At the HSE06 level, K₃LiNp₂O₆ (space group C2/m) shows a calculated Eg (direct) of 3.33 eV.
At the HSE06 level, CsLiSeO₃·2H₂O (space group Cm) shows a calculated Eg (direct) of 6.28 eV and a calculated band-gap energy (incl. SOC) of 5.91 eV.